Calculated properties

Compound	Theory	Zr height above the topmost atoms of the clean surface [Å]	Shift of Zr from its lattice site [Å]	Nearest-neighbor Zr–Si distance [Å]	Nearest-neighbor Zr–Mo distance [Å]	Partial charge on Zr from Bader analysis [e]	Δr_max (host atoms) [Å]
Zr_Mo defect 2.4 Å beneath the Si-terminated hexagonal MoSi2(10-11) surface	rev-vdW-DF2	-2.08	0.30	2.65	3.00	1.23	0.93